Computed values

With r2SCAN+U, we obtain for rhombohedral Fr2RbV3F12 (R-3, #148) (remark: has imaginary modes) a most imaginary phonon frequency of -27 cm-1, a highest phonon frequency of 661 cm-1 and a highest longitudinal phonon frequency at gamma of 661 cm-1.
With r2SCAN+U, we obtain for CrHfF6 (I4/mmm) (remark: has imaginary modes) a most imaginary phonon frequency of -27 cm-1 and a highest phonon frequency of 666 cm-1.
Calculations on orthorhombic Sr3WN4 (Pmn21, #31) with r2SCAN (remark: has imaginary modes) yield a most imaginary phonon frequency of -22 cm-1, a highest phonon frequency of 891 cm-1 and a highest longitudinal phonon frequency at gamma of 886 cm-1.
With r2SCAN+U, we obtain for cubic Ni3B7O13Cl (F-43c, #219) (remark: has imaginary modes) a most imaginary phonon frequency of -110 cm-1 and a highest phonon frequency of 1300 cm-1.
Calculations on tetragonal SrYCoO4 (I4mm, #107) with r2SCAN+U (remark: has imaginary modes) yield a most imaginary phonon frequency of -83 cm-1, a highest phonon frequency of 808 cm-1 and a highest longitudinal phonon frequency at gamma of 762 cm-1.
With r2SCAN, we obtain for cubic La3Ga (Pm-3m, #221) (remark: has imaginary modes) a most imaginary phonon frequency of -16 cm-1 and a highest phonon frequency of 112 cm-1.
Calculations on Bi3MoO7 (C2) with r2SCAN+U (remark: has imaginary modes) yield a most imaginary phonon frequency of -78 cm-1, a highest phonon frequency of 797 cm-1 and a highest longitudinal phonon frequency at gamma of 796 cm-1.
With r2SCAN, we obtain for trigonal Ba3Ga2SnO8 (P-3m1, #164) (remark: has imaginary modes) a most imaginary phonon frequency of -95 cm-1, a highest phonon frequency of 821 cm-1 and a highest longitudinal phonon frequency at gamma of 821 cm-1.